Computed values

- tetragonal AlInP2 (space group #115), Ru-for-Al substitution: DD-RSH-CAM shortest Ru–P separation, defect charge +1 2.27 Å, displacement of Ru from the lattice site in charge state +1 0.00 Å, shortest Ru–P separation, defect charge 0 2.30 Å, displacement of Ru from the lattice site in charge state 0 0.13 Å, shortest Ru–P separation, defect charge -1 2.34 Å, displacement of Ru from the lattice site in charge state -1 0.01 Å